PtTaS₄ (space group P2/m) (in the TaPtSe₄ lattice) was studied in r2SCAN+D3(BJ), where its mean distance to the nearest neighbour equals 2.449 Å and its mean distance from the S site to its 3 nearest neighbours equals 2.470 Å. Mn5Pd (space group Amm2) was studied in v2-sregTM, where its density of states within about 0.2 eV of the Fermi level equals 1.268 states/eV per atom. V₂SnS₂Se₄ (space group C2/m) was studied in DFT-r2SCAN, where its density of states within about 0.2 eV of the Fermi level equals 0.408 states/eV per atom. Within SevenNet-l3i5 (machine-learned potential), BaCuPS4 (space group I-4) is found to have a volume of 27 Å³/atom. Within r2SCAN+D4, C₇H₅NS₅ (space group P1̄) is found to have an energy of formation of 0.1 eV/atom. Within DFT-HSE06, CrTeBr (space group R3m) is found to have a mean electron mass of 0.65 m_e. CoRhMnSi (space group F4̄3m) (-3% (001) biaxial strain) was studied in TM, where its density of states within about 0.2 eV of the Fermi level equals 0.272 states/eV per atom, its mean Fermi velocity equals 5.636 10⁵ m/s, its spin polarisation near the Fermi level equals 92.41 % and its largest spin moment on one atom equals 3.299 μB. molybdenum diselenide (space group P2₁/m) (-1.2% (001) biaxial strain) was studied in HSE06+D3(BJ), where its density of states within about 0.2 eV of the Fermi level equals 0.077 states/eV per atom. Within DFT-HSE06, Mg₇Pt (space group Fm3̄m) (remark: doubtful: it includes the strain energy of another functional's geometry) is found to have an energy of formation of -0.2 eV/atom. C54 TiGe2 (space group Fddd) (+3% uniaxial strain along [100], other dimensions held) was studied in HISS+SOC, where its density of states within about 0.2 eV of the Fermi level equals 0.258 states/eV per atom, its energy relative to the unstrained cell equals 10.24 meV/atom and its uniaxial stress, positive in tension equals 6.862 GPa. CoFeY₂Ge₄ (space group C2) (+2.25% (001) biaxial strain, out-of-plane dimension fixed) was studied in DFT-HSE06, where its density of states within about 0.4 eV of the Fermi level equals 0.467 states/eV per atom. Experiment gives Pt (Fm-3m) a shear modulus of 62 GPa. Experiment gives Pt (fcc, Fm-3m) a Young's modulus of 172 GPa. platinum (space group R3̄m) was studied in PET-OMat-S (machine-learned potential), where its shear modulus (Hill average) equals 38.92 GPa, its Young's modulus (Hill average) equals 110.9 GPa, its elastic constant C11 equals 314.1 GPa, its elastic constant C12 equals 228.0 GPa, its elastic constant C13 equals 198.7 GPa and its elastic constant C33 equals 334.0 GPa.